Simulation summary

DFT-r2SCAN predicts that VW₂Cr (space group P4/mmm) has an unscreened Drude plasma energy of 6.48 eV, a minimum Drude plasma frequency over polarization directions of 6.41 eV, a lowest plasmon frequency of 16.96 eV, a solar energy absorption of an opaque layer of 37 %, a VLT (10 nm film) of 16 % and a spectral width of the indefinite-permittivity range of 0.00 eV.

DFT-r2SCAN gives Y₂NiIn₈ (space group P4/mmm) an unscreened Drude plasma energy of 4.95 eV, a minimum Drude plasma frequency over polarization directions of 3.65 eV, a lowest plasmon frequency of 12.26 eV, a −ε1/ε2 at 633 nm of 0.24, a solar energy absorption of an opaque layer of 32 % and a VLT (10 nm film) of 15 %.

DFT-r2SCAN predicts that HfTa5Mn4 (space group P4/mmm) has an unscreened Drude plasma energy of 3.78 eV, a minimum Drude plasma frequency over polarization directions of 3.01 eV, a lowest plasmon frequency of 21.15 eV, a solar energy absorption of an opaque layer of 42 %, a VLT (10 nm film) of 13 % and a spectral width of the indefinite-permittivity range of 0.00 eV.

r²SCAN+rVV10 gives Sr₂CaZnN (space group P4/mmm) an unscreened Drude plasma energy of 2.34 eV, a minimum Drude plasma frequency over polarization directions of 1.57 eV, a lowest plasmon frequency of 9.47 eV, a solar energy absorption of an opaque layer of 62 %, a VLT (10 nm film) of 56 % and a spectral width of the indefinite-permittivity range of 0.17 eV.